| formula | system | theory | internuclear distance R(Rh–H) of the additional bond between the two reactant fragments [Å] | Rh-H MBO (additional reactant–reactant bond) | internuclear distance R(Rh–Cl) of the additional bond between the two reactant fragments [Å] | Rh-Cl MBO (additional reactant–reactant bond) | overall charge on the first reactant's atoms by Hirshfeld (stockholder) partitioning [e] |
|---|---|---|---|---|---|---|---|
| reactant complex (RC) of the silylation RhCl3(g) + SiHCl3(g) → Rh(SiCl3)Cl2(g) + HCl(g) | total electron spin 0 | ωB97X-D3(BJ) | 1.53 | 0.63 | 2.56 | 0.38 | -0.36 |